Calculated properties

| Crystal | Symmetry | Functional | Result |
|---|---|---|---|
| BrCl2Rh | C2/m, #12 | HSE06 hybrid DFT | calculated min. direct gap 2.80 eV; calculated E_g^SOC 2.68 eV |
| Ag2GeSe4Sr | Pmn21, #31 | r2SCAN+rVV10 | average electron effective mass 0.18 m₀ |
| RbS2Yb | R-3m, #166 | r2SCAN+rVV10 | D(E_F) 0.45 per eV per atom |
| Hf3TaB4 | Pm | r2SCAN meta-GGA | 46 component of the elastic stiffness tensor in Voigt notation 1.9 GPa |
| Ba2CuGa3Sn4 | P-4m2 | r2SCAN meta-GGA | reflectance at 450 nm 58 %; reflectance at 550 nm 58 %; reflectance at 633 nm 58 %; reflectance at 650 nm 58 % |
| Al2As3Na3 | Cmcm, #63 | r2SCAN shifted to the HSE06 gap | index of refraction along a at a wavelength of 589 nm 3.12; refractive index along the b axis at 589 nm 2.94; c-axis refractive index at 589 nm 3.31 |
| K2AgUCl8 | P2/m | r2SCAN+U | effective mass of electrons in the [101] direction 3.3 m₀ |
| ScCuSi | P-62m | HSE06 hybrid DFT | calculated band-gap energy 0.00 eV |
| Y3Ni7Si4 | C2/m | r2SCAN meta-GGA | lightness in the CIE L*a*b* color space 78; a* value 0.00; color parameter b* 3; C*_ab 4 |
| CoMnO8P2 | P21/m, #11 | r2SCAN+U | ΔE to next VB (same spin) 0.02 eV |
| C5H5CuN6O | P21/c | r2SCAN+rVV10 | density of states effective mass of holes 4.2 m₀; N_V (300 K) 2.2e+20 per cm³; energy separation between the two highest valence bands 0.00 eV |
| Al3MnSc4 | Pmmm, #47 | r2SCAN meta-GGA | ⟨V_Bader⟩(Sc) 12.7 Å3; ⟨V_Bader⟩(Mn) 24.4 Å3; ⟨V_Bader⟩(Al) 26.5 Å3 |